amorphous phase of In-Ga-Zn-O with 5:1:6 cation stoichiometry, O atom (bonded to 3 In and 1 Ga; 3.33 Å from the defect) at interstitial H (charge -1; as a hydroxyl; nearest metals Zn at 2.5 Å, Zn at 2.6 Å, Ga at 2.6 Å, Zn at 2.7 Å and Zn at 3.0 Å) by LAK on r2SCAN geometries (remark: such values missed their lab check; a learned potential made the glass; it may ionize in a larger cell; metals trap two of the electrons, and in HSE06 such forms are almost never as stable as charge +1; includes a lasting rearrangement of the glass; the sign means little, as η is near 1) => NQCC C_Q for ¹⁷O 2.92 MHz
amorphous phase of In-Ga-Zn-O with 1:2:1 cation stoichiometry, O atom (bonded to 2 In, 1 Ga and 1 Zn at 1.94 to 2.30 Å), quenched structure 8, no defects by LAK on r2SCAN geometries (remark: such values missed their lab check; a learned potential made the glass) => NQCC C_Q for ¹⁷O -1.65 MHz